formula, symmetry, system, functional, mean S 2p3/2 core-electron binding energy (CEBE) neglecting final-state effects [eV], largest initial-state S 2p3/2 core-level shift between any two sites [eV]
Ag1 S3 Ta1, #63, element: S, "r²SCAN, initial state alone", 161.49, 0.04